Simulation summary

We ran ωB97M-V/SMD//B3LYP-D4 on the second transition state in the aqueous oxidation of the Si-B bond of SiF3-BH3⁻ (a cluster model of boron-doped silicon) by peracetic acid (3 further explicit waters, etchant at 1 mol/L, multistep oxidation; at this point: B-O forms, Si-B breaks, O-O breaks and H transfer) and found that its Wiberg bond order (WBO) of the silicon–boron bond to the leaving group is 0.80, its intrinsic atomic orbital partial charge on the central silicon atom is 1.74 e and its intrinsic atomic orbital (IAO) charge of the departing boron is -0.77 e.